## baddeleyite (ZrO2), F incorporated on the O sublattice next to Hf incorporated on the Zr sublattice (F_{O}–Hf_{Zr}), charge 0, spin 1/2, on the O site with 3 Zr at a mean 2.09 Å, about C1 symmetry, nucleus: Zr with 7 O at 2.04 to 2.28 Å, 3.37 Å from the atom with the most spin
HSE results
remark: hardly checked against measurements for such a metal; much of the isotropic part may be the PAW potential's error; the isotropic part is numerically unsure by about 3 MHz; the orbital term is left out, and may be large; the isotropic part lacks core polarization
⁹¹Zr hyperfine interaction tensor eigenvalue closest to zero: 7.30 MHz
zirconium-91 principal hyperfine coupling (intermediate in magnitude): 10.0 MHz
⁹¹Zr hyperfine interaction tensor eigenvalue of greatest magnitude: 12.3 MHz

## ordered Hf0.5Zr0.5O2 (space group No. 7), La incorporated on the Zr sublattice next to Ta incorporated on the Hf sublattice (La_{Zr}–Ta_{Hf}), polar orthorhombic phase, Hf and Zr in alternate (001) planes, charge +1, spin 1/2, about C1 symmetry, nucleus: Zr with 7 O at 2.02 to 2.27 Å, 2.12 Å from the atom with the most spin
HSE results
remark: a lower, rearranged state exists; the isotropic part is numerically unsure by about 3 MHz; the isotropic part lacks core polarization
⁹¹Zr hyperfine interaction tensor eigenvalue closest to zero: 14.4 MHz
zirconium-91 principal hyperfine coupling (intermediate in magnitude): 16.4 MHz
⁹¹Zr hyperfine interaction tensor eigenvalue of greatest magnitude: 17.6 MHz